With LAK on r2SCAN geometries, we obtain for an O atom (bonded to 3 In and 2 Zn; 3.43 Å from the defect) at an O vacancy holding two H (charge +2; as one H on metal and a hydroxyl; the missing O was bonded to 2 In and 2 Zn; nearest metals Zn at 2.0 Å, In at 2.1 Å, In at 2.6 Å, Zn at 3.0 Å and Zn at 3.0 Å) in amorphous indium-zinc oxide (1:2 In:Zn) (remark: such values missed their lab check; a learned potential made the glass) a ¹⁷O NMR quadrupolar coupling parameter C_Q of -1.60 MHz.